DFT results

1. RbK2VF7 (space group P4/mbm): PBE+U E_f -3.1 eV per atom
2. Mg1 O2 Sn1 (space group Pmc21, #26), on the lattice of MgZnO2: PBE density of electronic states g(E) within roughly 0.2 eV on either side of the Fermi level 0.019 states/eV per atom
3. half-Heusler MnCoTe: PBEsol (remark: doubtful) E_f -0.1 eV per atom
4. WS2, sheet, -2% biaxial strain in its plane: PBE E_vac − EF 5.5 eV
5. Ba2 La1 O6 Sb1 (space group R-3, #148): r2SCAN directional harmonic mean hole mass ⟨1/mh*⟩⁻¹ 7.275 m_0
6. Pt3NiGe2Si2 (space group Pm), -3% biaxial strain in the (001) plane: PET-OMat-S (machine-learned potential) volume 15 Å³ per atom
7. Hf1 O9 Pb3 Ti2 (space group Cmmm, #65), at 8 GPa: r2SCAN distance from oxygen to the furthest atom in its first coordination sphere 2.045 Å, volume change -3.987 %
8. rocksalt NbC (space group Fm-3m, #225): SCAN density of electronic states g(E) within roughly 0.2 eV on either side of the Fermi level 0.351 states/eV per atom, mean Fermi speed 8.517 10⁵ m/s
9. Mg2TiGeO6 (space group R3): r²SCAN0 calculated minimum direct energy gap 6.332 eV
10. O2 Sn1 Zn1 (space group P4mm, #99): MACE-MPA-0 (machine-learned potential) (remark: doubtful: it includes the strain energy of another functional's geometry) E_f -1.2 eV per atom
11. Ga1 Mn1 Ni1 O4 (space group Imma, #74): r2SCAN largest single-site spin moment (m_max) 4.110 μB
12. VFe2Sn (space group I4/mmm): PBE E_f 0.0 eV per atom
13. Al3 As1 P2 (space group P3m1, #156): SevenNet-0 (machine-learned potential) elastic stiffness constant C44 30.77 GPa, Poisson's ratio (Voigt–Reuss–Hill average) 0.316, empirically estimated Vickers hardness 5.290 GPa, longitudinal sound speed in the polycrystalline material 6.832 km s⁻¹, isotropic aggregate VS 3.546 km s⁻¹, ΘD (elastic) 424.0 K
14. Si1 Ti1 (space group Cmmm, #65), +2.4% biaxial strain in the (100) plane: PBEsol (remark: without LO-TO splitting) maximum zone-center phonon frequency (no LO-TO splitting) 343 cm-1
15. Nb3 S8 W1 (space group Cmmm, #65), at 6 GPa: PBEsol density of electronic states g(E) within roughly 0.4 eV on either side of the Fermi level 0.535 states/eV per atom
16. Be1 S2 Zn1 (space group P3m1, #156): GLLB-SC directional harmonic mean hole mass ⟨1/mh*⟩⁻¹ 0.607 m_0